Computed values

compound	symmetry	theory	shear modulus G [GPa]	E-modulus [GPa]	Poisson ratio	calculated density [g/cm³]	modulus of hydrostatic compression [GPa]	universal elastic anisotropy index
TmMn12	#119	r²SCAN	62.3	143	0.15	6.73	67.8	0.30